Computed values

According to GGA-PBEsol, a Ti-on-Zr substitution in ScHfZr₂N (space group P2/m, monoclinic) (1/12 substitution) has a substitution energy of 0.23 eV.
According to MACE-MPA-0 (machine-learned potential), a Si-on-Al substitution in SrNiAl₂ (space group Cmcm, orthorhombic) (1/16 substitution) has a substitution energy of -0.19 eV.
At the HSE06 hybrid DFT level, a Sc-on-Lu substitution in LuCo₃B₂ (space group P6/mmm, hexagonal) (1/6 substitution) shows a substitution energy of -0.26 eV.
According to HSE06 hybrid DFT, a Pb-on-Mg substitution (13-fold site) in Mg₂Hf₂Pt₃ (space group R3m, rhombohedral) (1/8 substitution) (remark: doubtful: it includes the strain energy of another functional's geometry) has a substitution energy of 1.56 eV.